{"formula": "Ti3Ni5", "sg": "Amm2", "xc": "r2SCAN meta-GGA", "remark": "doubtful: it includes the strain energy of another functional's geometry", "ΔEf [eV atom⁻¹]": -0.3}
{"formula": "Fe2Co2PtNi", "sg": "P-3m1", "case": "(10-10) surface plane, 14.0 Å film", "xc": "HSEsol", "E_vac − EF [eV]": 4.1}
{"formula": "ZrNbGe2Sb2", "sg": "P4mm", "case": "neutral V_Zr, 24-atom cell", "xc": "HSE06 hybrid DFT", "average DOS within approximately ±0.4 eV of the Fermi level [states/eV per atom]": 0.297}
{"formula": "Sc6In2N", "sg": "Fm-3m", "case": "(111) surface plane, 15.4 Å film", "xc": "DFT (PBEsol)", "average DOS within approximately ±0.2 eV of the Fermi level [states/eV per atom]": 1.056}
{"formula": "CaAuAs", "sg": "P31m", "case": "neutral V_Au, 27-atom cell, from the pure elements", "xc": "MACE-MPA-0 (machine-learned potential)", "formation energy [eV]": 0.3}
{"formula": "Mn3GaVSe8", "sg": "R3m", "xc": "r2SCAN meta-GGA", "average DOS within approximately ±0.4 eV of the Fermi level [states/eV per atom]": 0.393, "spin polarisation near the Fermi level [%]": 95.97, "maximum local spin moment [μB]": 3.855}
{"formula": "AlB2-type ScB2", "case": "Mg_Sc, 1 in 8", "xc": "DFT (PBEsol)", "energy of substitution [eV]": 2.4}
{"formula": "Pt3TeSSe4", "sg": "P3m1", "case": "neutral S vacancy, 36-atom cell, from the pure elements", "xc": "r2SCAN meta-GGA", "remark": "doubtful: it includes the strain energy of another functional's geometry", "formation energy [eV]": 1.3}
{"formula": "ordered In0.6Al0.4Sb", "sg": "R3m", "case": "(11-20) surface plane, 9.0 Å film", "xc": "WC", "conduction band minimum below the vacuum level [eV]": 3.8}
{"formula": "ordered In0.75Al0.25As", "sg": "P3m1", "case": "(11-20) surface plane, 10.5 Å film", "xc": "HISS", "conduction band minimum below the vacuum level [eV]": 3.8}
{"formula": "MgY3Pd2CuAl2", "sg": "Amm2", "case": "(110) surface plane, 3.8 Å film", "xc": "DFT (PBEsol)", "theoretical electronic band gap [eV]": 0.0}
{"formula": "InGa3Al2N6", "sg": "C2", "case": "(100) surface plane, 14.4 Å film", "xc": "DFT-LDA", "remark": "doubtful: it includes the strain energy of another functional's geometry", "surface formation energy [J/m2]": 2.2}
{"formula": "elpasolite Rb2NaErF6", "case": "Lu_Er, 1 in 4", "xc": "HSE06 hybrid DFT", "theoretical max. energy gap near EF [eV]": 7.529, "theoretical electronic gap between occupied and empty levels [eV]": 7.529, "net magnetic moment of the simulation cell (spin only) [μB]": 9, "maximum local spin moment [μB]": 2.957}
{"formula": "Sr2AlGeAs", "sg": "P21/m", "xc": "DFT (PBEsol)", "Debye temperature from elastic constants [K]": 231.6}
{"formula": "RuBC", "sg": "Amm2", "xc": "r2SCAN meta-GGA", "bulk elastic modulus [GPa]": 300}
{"formula": "CoPt3Ni3", "sg": "Imm2", "xc": "HSE06 hybrid DFT", "ΔEf [eV atom⁻¹]": -0.3}